Computed values

r²SCAN run on MnFe2O5 (Cmcm) finished: largest spin moment on one atom = 4.130 μB
LDA run on MnMgTe2 (P-3m1) (remark: not the ground state) finished: largest spin moment on one atom = 4.613 μB